When Si replacing B (Si_B) in HZn2BO4 (P21) (x_Si = 25%) is calculated with r²SCAN+D4, the net spin moment of the cell is 1 μB and the largest spin moment on one atom is 0.109 μB.

When a neutral Bi-site vacancy (V_Bi) (site 1 of 3) in Bi3SbSeTe5 (Cm) (30-atom simulation cell) is calculated with r²SCAN+D3(BJ) (remark: doubtful), the net spin moment of the cell is 0.336 μB and the largest spin moment on one atom is 0.090 μB.

We ran r²SCAN+rVV10 on Ag replacing Mn (Ag_Mn) (site 1 of 2) in Mn2FeTaO6 (R3) (1 in every 8 substituted) and found that its net spin moment of the cell is 16 μB and its largest spin moment on one atom is 4.277 μB.

We ran r²SCAN+D3(BJ)-ATM on vanadium replacing In in CdIn2O4 (I41/amd) (1 in every 8 substituted) (remark: doubtful: the moment doesn't fit the electron count, so bands are partly filled on this k-mesh) and found that its net spin moment of the cell is 1.889 μB and its largest spin moment on one atom is 1.568 μB.

When BGe5N8 (P1) (near pair) is calculated with DFT-r2SCAN (remark: doubtful: the moment doesn't fit the electron count, so bands are partly filled on this k-mesh), the net spin moment of the cell is 1.5 μB and the largest spin moment on one atom is 0.587 μB.

When Co replacing Zn (Co_Zn) (site 1 of 2) in ZnAs2 (P21/c) (1 in every 8 substituted) is calculated with PBEsol+U, the net spin moment of the cell is 2.999 μB and the largest spin moment on one atom is 2.325 μB.

When Sc substituting for Ba in Ba3W2O9 (R-3c) (1 in 6) is calculated with DFT-r2SCAN, the net spin moment of the cell is 1 μB and the largest spin moment on one atom is 0.182 μB.

When Ga replacing Sn (Ga_Sn) in TlSnCl3 (R3c) (1 in every 6 substituted) is calculated with DFT-HSE06 (remark: doubtful), the net spin moment of the cell is 0.500 μB and the largest spin moment on one atom is 0.211 μB.

When a neutral Ga-site vacancy (V_Ga) (next to 2 P and 2 Sb) in InGa2P2Sb (Cm) (36-atom simulation cell) is calculated with r²SCAN+D3(BJ)-ATM (remark: doubtful), the net spin moment of the cell is 0.299 μB and the largest spin moment on one atom is 0.078 μB.

We ran r²SCAN+D3(BJ)-ATM on Hf substituting for Lu in YLu2TaO7 (Cmcm) (1 in 8) and found that its net spin moment of the cell is 1 μB and its largest spin moment on one atom is 0.154 μB.

We ran DFT-PBEsol on Mn substituting for Li (6-fold site) in Cs2Li3At5 (C2/m) (1 in 9) (remark: doubtful: the moment doesn't fit the electron count, so bands are partly filled on this k-mesh) and found that its net spin moment of the cell is 4.25 μB and its largest spin moment on one atom is 4.068 μB.

We ran DFT-PBEsol on Ta replacing Ca (Ta_Ca) in K2NiF4-type Ca2SiO4 (1 in every 10 substituted) and found that its net spin moment of the cell is 3 μB.

We ran WC on S replacing Br (S_Br) (4-fold site) in RbCu2Br3 (Cmcm) (1 in every 12 substituted) and found that its net spin moment of the cell is 0.997 μB and its largest spin moment on one atom is 0.187 μB.

When a neutral Si vacancy (site 2 of 2) in SnSi2Ge3 (P63mc) (36-atom cell) is calculated with TPSS (remark: doubtful), the net spin moment of the cell is 0.336 μB and the largest spin moment on one atom is 0.042 μB.

We ran DFT-r2SCAN on In substituting for Hg in CsRbCdHgSb2 (P3m1) (1 in 4) (remark: doubtful: the moment doesn't fit the electron count, so bands are partly filled on this k-mesh) and found that its net spin moment of the cell is 0.561 μB and its largest spin moment on one atom is 0.103 μB.

When Na substituting for Sc in Sc6WO12 (R-3) (8.33% Na) is calculated with DFT-r2SCAN, the net spin moment of the cell is 2 μB and the largest spin moment on one atom is 0.482 μB.

We ran PBEsol+D3(BJ) on P substituting for O (next to 1 Ag and 3 Ga) in Ag2InGaO4 (P-3m1) (1 in 16) (remark: doubtful) and found that its net spin moment of the cell is 0.375 μB and its largest spin moment on one atom is 0.155 μB.

When Pb replacing Al (Pb_Al) in zinc-blende AlSb (1 in every 27 substituted) is calculated with DFT-PBEsol (remark: doubtful), the net spin moment of the cell is 0.201 μB and the largest spin moment on one atom is 0.017 μB.

When Eu substituting for Gd in Gd2Ti2O7 (Fd-3m) (1 in 8) is calculated with DFT-r2SCAN, the net spin moment of the cell is 55 μB and the largest spin moment on one atom is 6.744 μB.

We ran DFT-r2SCAN on Mg replacing Ti (Mg_Ti) in TiIrCoSi (F-43m) (x_Mg = 25%) (remark: not the ground state) and found that its net spin moment of the cell is 6 μB and its largest spin moment on one atom is 1.444 μB.

When La replacing Ba (La_Ba) (5-fold site) in Ba2OFAt (C2/m) (1 in every 12 substituted) is calculated with DFT-r2SCAN (remark: doubtful: the k-mesh, or the interpolation on it, may be too coarse), the net spin moment of the cell is 0.926 μB.

We ran DFT-r2SCAN on a neutral O-site vacancy (V_O) (site 1 of 4) in Fe2P2O7 (P21/c) (44-atom simulation cell) and found that its net spin moment of the cell is 32 μB and its largest spin moment on one atom is 3.566 μB.

When Ba replacing Rb (Ba_Rb) in Rb2NaCrF6 (Fm-3m) (1 in every 6 substituted) is calculated with HLE16, the net spin moment of the cell is 10 μB and the largest spin moment on one atom is 3.526 μB.

We ran PBEsol+D3 on a neutral Ba-site vacancy (V_Ba) in BaCu2O4 (I41/a) (28-atom simulation cell) and found that its net spin moment of the cell is 2 μB and its largest spin moment on one atom is 0.172 μB.